Calculated properties

We ran RPBE//r2SCAN+rVV10 on the reaction Ga(C2H5)3(g) → Ga(C2H5)2* + C2H5* (dissociative adsorption; Ga(C2H5)2 goes to the N rest atom and C2H5 to the In adatom) at an adatom and the nearest rest atom (bare In and bare N) on clean InN(000-1)-2×2 with In adatoms (1.30 nm² cell) (remark: not checked against measurements) and found that its adsorption energy before reaction (negative if bound) is -0.57 eV and its reaction energy (from the separated reactants to the product) is -1.84 eV.

When a substitutional Ni impurity at the N site (Ni_N) in Ta4N3 (space group I4/mmm) (defect rock-salt structure with ordered vacancies, lowest of the crystallographically distinct sites) is calculated with RPBE on r2SCAN geometries (remark: not checked against measurements), the solution energy (against bulk Ni and N2) is 4.05 eV.

When the reaction CO* → C* + O* on Si-terminated NbSi2(10-12) precovered with 11.7 O per nm² (surface cell area 1.53 nm²) is calculated with RPBE//rev-vdW-DF2 (remark: the surface itself rearranges; the layer rearranges into a higher form than its reference, and a lower one may exist; the layer has a lower arrangement that the search missed; may include a further rebuilding of the surface), the activation barrier from the adsorbed reactant is 0.75 eV.

We ran r2SCAN on an O atom (bonded to 3 In and 1 Ga; 2.47 Å from the defect) at interstitial H (charge +1; as a hydroxyl; nearest metals Ga at 2.5 Å, In at 2.5 Å, In at 2.6 Å, In at 2.6 Å and In at 3.1 Å) in indium gallium oxide (amorphous, 3 In per 1 Ga) (remark: such values missed their lab check; a learned potential made the glass) and found that its quadrupole coupling C_Q of ¹⁷O is -2.75 MHz and its field-gradient asymmetry η is 0.70.

When the second transition state in the aqueous cleavage of the Si-N bond of Si(NHSiH3)(NH2)2-NH2 (a cluster model of silicon nitride) by two HF (3 further explicit waters, etchant at 1 mol/L, its parts already together, associative path; at this point: 2 H transfers) is calculated with ωB97M-V/SMD//B3LYP-D4, the Si-N Wiberg bond order (bond to the leaving group) is 0.75, the intrinsic atomic orbital charge on the central Si is 1.78 e and the intrinsic atomic orbital charge on the leaving N is -1.00 e.

When initially clean GaAs(110) after adsorption of 13.3 O atoms per nm² (1.35 nm² surface cell) is calculated with r2SCAN+rVV10 (remark: a rebuilt layer, which a real surface needn't reach; this method missed its lab check on level shifts), the highest occupied level of the slab's upper half (relative to vacuum) is -6.14 eV and the lowest unoccupied level of the slab's upper half (relative to vacuum) is -3.96 eV.

We ran optB88-vdW on rev-vdW-DF2 geometries on an ordered monolayer of the carboxylic acid C12H24O2 (R-COOH → RCOO* + ½ H2, R = undecyl) on bare Ta(110) (3.72 molecules per nm², 2 per cell) (remark: not checked against measurements; noisy by about 0.05 eV) and found that its work function of the uncoated surface is 4.99 eV.

When the band of the O-H stretch of weakly hydrogen-bonded OH bonded to Si (the lower in wavenumber of 2 such; one mode per cell) at the reacting site after the step Sn-O-H* + HfCl4 → Sn-O-HfCl3* + HCl (earlier: SnCl4 binds at O-H and loses Cl as HCl, then H2O replaces the grafted group's Cl with OH, releasing HCl (three times)) on Q³ α-cristobalite SiO2(101) surface (4.9 SiOH nm⁻²) (cell area 1.6 nm²) is calculated with r2SCAN+rVV10 (remark: the product may have lower forms), the mean length of the stretching bonds is 0.967 Å, the Cartesian force constant between the bond's two atoms (along the bond) is 46.8 eV/Å² and the hydrogen-bond length from H to Cl is 2.40 Å.

When the bound B–vacancy pair, with the vacancy on the C site, in Ti2CN (space group I41/amd) is calculated with r2SCAN+rVV10 on rescaled r2SCAN geometries (remark: not checked against measurements; the lone vacancy reconstructs, with one N atom moved from its own site to a site of C), the log10 of the vacancies per host atom needed to trap half of the B (100 °C) is -54.5, the log10 of the vacancies per host atom needed to trap half of the B (400 °C) is -29.9 and the log10 of the vacancies per host atom needed to trap half of the B (800 °C) is -18.5.

When ferroelectric t-BaTiO3(001) (P4mm) between (001)-oriented platinum plates with no voltage across them (17 cation planes thick, ending in BaO, fcc Pt strained to fit the film, abrupt single-domain model, with Pb in place of all the outermost cations at its top interface, polarized away from the top interface, at the interface that the polarization points away from) is calculated with r2SCAN+rVV10 (remark: not checked against measurements), the distance from the film's outermost cations to the electrode's first plane is 2.53 Å, the buckling of the electrode's first plane is 0.31 Å, the Bader charge of the nearer half of the electrode is 0.25 e/nm², the mean Bader charge of the film's outermost O is -1.13 e and the greatest height of the film's O beyond its outermost cations is 0.31 Å.

When an O atom (bonded to 1 Ga and 3 Zn; 3.50 Å from the defect) at an O vacancy holding two H (charge +2; as one H on metal and a hydroxyl; the missing O was bonded to 1 Ga and 3 Zn; nearest metals Ga at 1.7 Å, Zn at 2.3 Å, Zn at 2.8 Å, Zn at 3.0 Å and Zn at 3.4 Å) in amorphous Ga-Zn oxide (Ga:Zn = 1:2) is calculated with HSE06 on r2SCAN geometries (remark: such values missed their lab check; a learned potential made the glass), the quadrupole coupling C_Q of ¹⁷O is -1.78 MHz.

When wurtzite ZnS (stress-free, uniform polarization reversal through the layered hexagonal structure) is calculated with LDA (remark: not checked against measurements), the switching barrier is 361.6 meV per formula unit.

When (C_O + H) near the a-SiO2/a-InGaZnO4 interface (model 2) (in the amorphous InGaZnO4, 6.6 Å away from interface 1) is calculated with HISS (remark: one site in one model; one charge is only metastable; the glass itself may hold the carrier; the passivant doesn't stay bonded at the defect; a nearby site is lower; a lower state of another sort isn't counted; includes a wider rearrangement of the stack; an unsure charge correction; its depth differs with its charge; the same calculation in HSE06 missed its lab check), the transition level above valence band of amorphous InGaZnO4 (+7/+5) is 3.75 eV.

We ran r2SCAN on HSE06 geometries on the Y-Zr pair (Y_Al–Zr_Al) in 2H-AlN (charge -1, spin 1, about Cs symmetry, nucleus: Al with 4 N at 1.83 to 1.90 Å, 3.2 Å from the atom with the most spin, mean of 2 alike) (remark: sensitive to the k-mesh; the sign means little, as η is near 1) and found that its quadrupole coupling eQVzz/h of ²⁷Al is -3.04 MHz.

We ran harmonic transition-state theory on optB88-vdW//rev-vdW-DF2 on the reaction Ni(acac)2* → Ni(acac)* + acac* on Al/Ni-terminated NiAl(110) precovered with 4.9 C2H5 per nm² (1.64 nm² cell, acac: acetylacetonate) (remark: the same calculation in rev-vdW-DF2 missed its lab check on clean surfaces' barriers; the layer rearranges into a higher form than its reference, and a lower one may exist; getting through the layer probably has a higher barrier; DFT didn't follow the whole path; may be too fast, as any rise to the separated fragments isn't counted) and found that its log10 of the forward rate constant in s⁻¹ (200 °C) is 9.3, its log10 of the forward rate constant in s⁻¹ (300 °C) is 9.7, its log10 of the forward rate constant in s⁻¹ (400 °C) is 10.1 and its log10 of the reaction probability per collision from the gas (300 °C, if the layer doesn't block it) is -0.1.

When an In atom (bonded to 6 O at 2.12 to 2.31 Å) in amorphous InGaZnO_x (In/Ga/Zn molar ratio 3/2/1) (no defects, quench #5) is calculated with r2SCAN (remark: such values missed their lab check, which had only other elements; a learned potential made the glass), the quadrupole coupling C_Q of ¹¹⁵In is -153 MHz and the field-gradient asymmetry η is 0.20.

We ran r2SCAN molecular dynamics on one impact of a neutral 50 eV Ar atom on bare W(110) surface (incidence: normal, impact parameters: 1.57 Å and 1.69 Å (two first-layer W atoms), slab temperature: 0 K, depth origin: topmost host atom, positive downward) (remark: one trajectory, not a mean) and found that its gain in potential energy (at 108.4 fs) is 22.81 eV, its gain in potential energy (at 153 fs) is 28.09 eV and its gain in potential energy (at 655.4 fs) is 11.52 eV.

When gaseous Sn(hmds)(OH) (name: (bis(trimethylsilyl)amido)(hydroxo)tin) is calculated with ωB97M-V//ωB97X-D3(BJ) (remark: not checked against measurements), the vertical ionization energy is 8.52 eV, the adiabatic ionization energy is 7.80 eV, the vertical electron affinity is 0.43 eV, the adiabatic electron affinity is 0.88 eV and the anion vertical detachment energy is 1.31 eV.

We ran r2SCAN molecular dynamics on the recoil ejection of Ge from the surface of bare buckled-dimer Ge(100)-p(2×2) + O (3.1 nm⁻²) (kick along the outward normal to the Ge atom, which has 1 Ge-Ge and 3 Ge-O bonds to the surface and is outermost, 1.28 nm² cell at 0 K) (remark: not checked against measurements; may be off, as the trajectory didn't conserve energy well) and found that its outward kinetic energy left to the GeO once it has escaped (estimated after a recoil of 4.322 eV) is 0.01 eV.

We ran harmonic transition-state theory on RPBE//rev-vdW-DF2 on the splitting of SiClN(CH3)2* into N(CH3)2* and SiCl* on the scandium/silicon-terminated (010) face of ScSi (c the shortest axis, b the longest) (remark: further bonds break past the saddle) and found that its log10 of the forward rate constant in s⁻¹ (200 °C) is 7.5, its log10 of the forward rate constant in s⁻¹ (300 °C) is 8.5 and its log10 of the forward rate constant in s⁻¹ (400 °C) is 9.2.

When the reaction Pb* + 2 F* + 2 Zn(C2H5)2(g) → Pb vacancy + Pb(C2H5)2(g) + 2 ZnF(C2H5)(g) at a top Pb atom (originally bonded to 7 F) on β-PbF2 (111) surface (1.35 nm² surface cell) is calculated with r2SCAN+rVV10 (remark: this method missed its lab check on which materials etch; may include a rearrangement of the surface; the vacancy's form may be peculiar to r2SCAN+rVV10), the overall reaction energy per atom removed is 3.41 eV.

We ran CCSD(T)//ωB97X-D3(BJ) on the gas-phase ligand-exchange reaction Nb(CH3)3Cl2 + BH3 → NbH(CH3)2Cl2 + BH2CH3 (remark: not checked against measurements) and found that its reaction enthalpy at 298 K is -17.5 kJ/mol.

We ran r2SCAN on r2SCAN+rVV10 geometries on one triplet O2 molecule in a-MgSiO3 (at one cell's bottleneck, in a ring of 2 Mg, 4 Si and 6 O atoms, centred 2 Å from the nearest atom of the undisturbed glass, closest contact O to O 2.31 Å) (remark: not checked against measurements; a learned potential made the glass; bonds of the glass change; the search can miss sites where the gas takes an electron or reacts; a lower path may be missing) and found that its barrier to permeation (highest point of the easiest path through the glass, relative to the free gas) is 2.63 eV and its barrier to diffusion (highest point of the easiest path through the glass, relative to the lowest site) is 2.23 eV.

We ran r2SCAN on zinc-blende SiC (3C, F-43m) with 6.25% Zn substitution on the C sublattice (3.0×10²¹ dopants/cm³) (without spin-orbit coupling, periodic arrangement of neutral dopant atoms, undoped bulk r2SCAN cell dimensions) (remark: not checked against measurements; the valence band edge is ill-defined) and found that its mean energy of the minority-spin Zn p level in the conduction band (above the valence band edge) is 1.95 eV, its bottom of the minority-spin Zn p level in the conduction band (above the valence band edge) is 1.77 eV, its top of the minority-spin Zn p level in the conduction band (above the valence band edge) is 2.22 eV, its filling of the minority-spin Zn p level in the conduction band is 0.0 % and its share on Zn of the minority-spin Zn p level in the conduction band is 27 %.